* NbS2, sheet: DFT (PBEsol) (remark: doubtful) density of electronic states g(E) within roughly 0.4 eV on either side of the Fermi level 0.674 states/eV per atom